First-principles data

Task: estimate the optB88-vdW//rev-vdW-DF2 result for the reaction MoCp2Cl2(g) + 1/2 Si2H6(g) → Mo(s) + 2 CpH(g) + SiCl2(g) + 1/2 H2(g) (remark: this method missed its lab check, putting depositions too far uphill).
Answer: ΔE_rxn (electronic) 1.01 eV, reaction free energy at 200 °C with each gas at 1 bar -0.62 eV, reaction free energy at 300 °C with each gas at 1 bar -0.95 eV and reaction free energy at 400 °C with each gas at 1 bar -1.28 eV

Q: What does optB88-vdW//rev-vdW-DF2 give for the surface reaction HF(a) → F(a) + H(a) on Si-terminated ZrSi2(021), indexed with c < a < b (remark: the same calculation in rev-vdW-DF2 missed its lab check)?
A: The ETS − EIS, with the adsorbed reactant as initial state is 0.01 eV and the TS energy vs. gas-phase reactant is -0.44 eV.

Task: estimate the r2SCAN+rVV10//rev-vdW-DF2 result for the dissociation of adsorbed CH3OH into adsorbed CH2OH and H on CO-precovered Rh(211) (9.4 CO per nm²) (1.07 nm² cell) (remark: not checked against measurements; the slab's lower magnetic state isn't used).
Answer: energy change of the surface reaction, each species adsorbed on its own 0.60 eV

Task: estimate the DFT (LDA) result for Zn and Si co-doped wurtzite GaN (16.7% and 16.7% of cation sites, respectively) ((0001) film at +2% biaxial strain, one quasi-random Ga32Zn8Si8N48 cell, uniform polarization reversal through the layered hexagonal structure) (remark: the same calculation in r2SCAN+rVV10 missed its lab check; real films switch at far lower fields).
Answer: Ec (intrinsic, max. path slope, forward) 39.4 MV/cm and Ec,int from the path's maximum slope, backward direction 39.4 MV/cm